DFT results

We ran G₀W₀@r2SCAN (with r2SCAN's spin-orbit coupling added) on tetragonal spinel zinc germanate and found that its theoretical least direct gap by G0W0 with spin-orbit coupling is 4.37 eV and its theoretical excess of the least direct gap over the band gap by G0W0 with spin-orbit coupling is 0.04 eV. When rhombohedral Ca1 Cd1 Te2 (space group R3̄m, #166) is calculated with G₀W₀@r2SCAN (with r2SCAN's spin-orbit coupling added), the theoretical least direct gap by G0W0 with spin-orbit coupling is 2.65 eV and the theoretical excess of the least direct gap over the band gap by G0W0 with spin-orbit coupling is 0.30 eV. When orthorhombic Cd1 N2 Si1 (space group Pna2₁, #33) is calculated with G₀W₀@r2SCAN (with r2SCAN's spin-orbit coupling added), the theoretical least direct gap by G0W0 with spin-orbit coupling is 3.64 eV and the theoretical excess of the least direct gap over the band gap by G0W0 with spin-orbit coupling is 0.55 eV. We ran G₀W₀@r2SCAN (with r2SCAN's spin-orbit coupling added) on tetragonal Al1 Ge1 O6 Sb1 (space group P4₂nm, #102) and found that its theoretical least direct gap by G0W0 with spin-orbit coupling is 4.79 eV and its theoretical excess of the least direct gap over the band gap by G0W0 with spin-orbit coupling is 0.00 eV. We ran G₀W₀@r2SCAN (with r2SCAN's spin-orbit coupling added) on orthorhombic ordered WTe₀.₅Se₁.₅ (space group Cmce, #64) and found that its theoretical least direct gap by G0W0 with spin-orbit coupling is 1.29 eV and its theoretical excess of the least direct gap over the band gap by G0W0 with spin-orbit coupling is 0.03 eV. We ran G₀W₀@r2SCAN (with r2SCAN's spin-orbit coupling added) on rhombohedral Ag1 C2 Ga1 O6 (space group R3̄, #148) and found that its theoretical least direct gap by G0W0 with spin-orbit coupling is 5.87 eV and its theoretical excess of the least direct gap over the band gap by G0W0 with spin-orbit coupling is 0.02 eV. We ran G₀W₀@r2SCAN (with r2SCAN's spin-orbit coupling added) on tetragonal Ca1 Pb1 S2 (space group P4/mmm, #123) and found that its theoretical least direct gap by G0W0 with spin-orbit coupling is 0.58 eV and its theoretical excess of the least direct gap over the band gap by G0W0 with spin-orbit coupling is 0.00 eV. We ran G₀W₀@r2SCAN on MgBeS2 (space group Pna21) and found that its theoretical least direct gap by G0W0 with spin-orbit coupling is 6.08 eV and its theoretical excess of the least direct gap over the band gap by G0W0 with spin-orbit coupling is 0.03 eV. We ran G₀W₀@r2SCAN (with r2SCAN's spin-orbit coupling added) on tetragonal As2 In5 Mg2 P8 Si2 Tl1 (space group P4̄2₁m, #113) and found that its theoretical least direct gap by G0W0 with spin-orbit coupling is 1.15 eV and its theoretical excess of the least direct gap over the band gap by G0W0 with spin-orbit coupling is 0.00 eV. We ran G₀W₀@r2SCAN (with r2SCAN's spin-orbit coupling added) on monoclinic ordered Cs₀.₅Na₀.₅Sn₀.₂₅Si₂.₇₅As₂.₅P₀.₅ (space group Pm, #6) and found that its theoretical least direct gap by G0W0 with spin-orbit coupling is 2.22 eV and its theoretical excess of the least direct gap over the band gap by G0W0 with spin-orbit coupling is 0.03 eV. We ran G₀W₀@r2SCAN (with r2SCAN's spin-orbit coupling added) on tetragonal Ag1 Al1 Be2 Te4 (space group I4̄, #82) and found that its theoretical least direct gap by G0W0 with spin-orbit coupling is 2.57 eV and its theoretical excess of the least direct gap over the band gap by G0W0 with spin-orbit coupling is 0.02 eV. We ran G₀W₀@r2SCAN (with r2SCAN's spin-orbit coupling added) on monoclinic Li2 O7 Sn3 (space group C2, #5) and found that its theoretical least direct gap by G0W0 with spin-orbit coupling is 4.21 eV and its theoretical excess of the least direct gap over the band gap by G0W0 with spin-orbit coupling is 0.01 eV. We ran G₀W₀@r2SCAN (with r2SCAN's spin-orbit coupling added) on normal spinel magnesium orthostannate and found that its theoretical least direct gap by G0W0 with spin-orbit coupling is 4.76 eV and its theoretical excess of the least direct gap over the band gap by G0W0 with spin-orbit coupling is 0.00 eV. We ran G₀W₀@r2SCAN (with r2SCAN's spin-orbit coupling added) on orthorhombic Ga1 In2 N3 (space group Cmc2₁, #36) and found that its theoretical least direct gap by G0W0 with spin-orbit coupling is 1.32 eV and its theoretical excess of the least direct gap over the band gap by G0W0 with spin-orbit coupling is 0.00 eV. When orthorhombic cadmium orthoborate (Cd₃(BO₃)₂) (space group Pnnm, #58) is calculated with G₀W₀@r2SCAN (with r2SCAN's spin-orbit coupling added), the theoretical least direct gap by G0W0 with spin-orbit coupling is 3.84 eV and the theoretical excess of the least direct gap over the band gap by G0W0 with spin-orbit coupling is 0.00 eV. We ran G₀W₀@r2SCAN (with r2SCAN's spin-orbit coupling added) on cubic Bi5 O12 Y3 (space group I4̄3m, #217) and found that its theoretical least direct gap by G0W0 with spin-orbit coupling is 4.25 eV and its theoretical excess of the least direct gap over the band gap by G0W0 with spin-orbit coupling is 0.00 eV. When monoclinic Al1 Ca2 Nb1 O6 (space group P2₁/c, #14) is calculated with G₀W₀@r2SCAN (with r2SCAN's spin-orbit coupling added), the theoretical least direct gap by G0W0 with spin-orbit coupling is 5.77 eV and the theoretical excess of the least direct gap over the band gap by G0W0 with spin-orbit coupling is 0.06 eV. We ran G₀W₀@r2SCAN (with r2SCAN's spin-orbit coupling added) on tetragonal ordered Hg₀.₂₅Cd₀.₂₅Zn₀.₅Te (space group I4̄, #82) and found that its theoretical least direct gap by G0W0 with spin-orbit coupling is 1.30 eV and its theoretical excess of the least direct gap over the band gap by G0W0 with spin-orbit coupling is 0.00 eV. We ran G₀W₀@r2SCAN (with r2SCAN's spin-orbit coupling added) on beta-lead(II) oxide and found that its theoretical least direct gap by G0W0 with spin-orbit coupling is 3.42 eV and its theoretical excess of the least direct gap over the band gap by G0W0 with spin-orbit coupling is 0.33 eV. When tetragonal Ag1 Ba1 F1 Te1 (space group P4/nmm, #129) is calculated with G₀W₀@r2SCAN (with r2SCAN's spin-orbit coupling added), the theoretical least direct gap by G0W0 with spin-orbit coupling is 2.61 eV and the theoretical excess of the least direct gap over the band gap by G0W0 with spin-orbit coupling is 0.00 eV. We ran G₀W₀@r2SCAN (with r2SCAN's spin-orbit coupling added) on ScInSi2Se6 (space group R3) and found that its theoretical least direct gap by G0W0 with spin-orbit coupling is 2.70 eV and its theoretical excess of the least direct gap over the band gap by G0W0 with spin-orbit coupling is 0.24 eV. When monoclinic La2 O12 Rb3 V3 (space group C2/c, #15) is calculated with G₀W₀@r2SCAN (with r2SCAN's spin-orbit coupling added), the theoretical least direct gap by G0W0 with spin-orbit coupling is 6.18 eV and the theoretical excess of the least direct gap over the band gap by G0W0 with spin-orbit coupling is 0.02 eV. We ran G₀W₀@r2SCAN (with r2SCAN's spin-orbit coupling added) on monoclinic Ba5 F36 Ge1 K6 Li5 Rb1 Zn6 (space group Cm, #8) and found that its theoretical least direct gap by G0W0 with spin-orbit coupling is 7.49 eV and its theoretical excess of the least direct gap over the band gap by G0W0 with spin-orbit coupling is 0.05 eV. We ran G₀W₀@r2SCAN (with r2SCAN's spin-orbit coupling added) on tetragonal niobium tetrachloride (NbCl₄) (space group I4/mmm, #139) and found that its theoretical least direct gap by G0W0 with spin-orbit coupling is 1.88 eV and its theoretical excess of the least direct gap over the band gap by G0W0 with spin-orbit coupling is 0.02 eV. When RuTeSe (space group P213) is calculated with G₀W₀@r2SCAN (with r2SCAN's spin-orbit coupling added), the theoretical least direct gap by G0W0 with spin-orbit coupling is 0.68 eV and the theoretical excess of the least direct gap over the band gap by G0W0 with spin-orbit coupling is 0.17 eV. We ran G₀W₀@r2SCAN (with r2SCAN's spin-orbit coupling added) on Mg3SnTe2I4 (space group R-3m) and found that its theoretical least direct gap by G0W0 with spin-orbit coupling is 2.33 eV and its theoretical excess of the least direct gap over the band gap by G0W0 with spin-orbit coupling is 0.86 eV. We ran G₀W₀@r2SCAN (with r2SCAN's spin-orbit coupling added) on MgZn2Be2Te5 (space group I-4m2) and found that its theoretical least direct gap by G0W0 with spin-orbit coupling is 2.62 eV and its theoretical excess of the least direct gap over the band gap by G0W0 with spin-orbit coupling is 0.04 eV. We ran G₀W₀@r2SCAN on alpha-V2O5 (space group Pmmn) and found that its theoretical least direct gap by G0W0 with spin-orbit coupling is 3.83 eV and its theoretical excess of the least direct gap over the band gap by G0W0 with spin-orbit coupling is 0.28 eV. When triclinic Al2 Ge5 O13 (space group P1̄, #2) is calculated with G₀W₀@r2SCAN (with r2SCAN's spin-orbit coupling added), the theoretical least direct gap by G0W0 with spin-orbit coupling is 5.73 eV. When In5O5(OH)Cl4 (space group P21/m) is calculated with G₀W₀@r2SCAN (with r2SCAN's spin-orbit coupling added), the theoretical least direct gap by G0W0 with spin-orbit coupling is 2.84 eV and the theoretical excess of the least direct gap over the band gap by G0W0 with spin-orbit coupling is 0.21 eV. When rhombohedral As1 Li1 Na1 O6 Sb1 (space group R3, #146) is calculated with G₀W₀@r2SCAN (with r2SCAN's spin-orbit coupling added), the theoretical least direct gap by G0W0 with spin-orbit coupling is 6.21 eV and the theoretical excess of the least direct gap over the band gap by G0W0 with spin-orbit coupling is 0.14 eV. We ran G₀W₀@r2SCAN (with r2SCAN's spin-orbit coupling added) on monoclinic N3 Sb1 Th3 (space group C2/m, #12) and found that its theoretical least direct gap by G0W0 with spin-orbit coupling is 1.66 eV and its theoretical excess of the least direct gap over the band gap by G0W0 with spin-orbit coupling is 0.34 eV.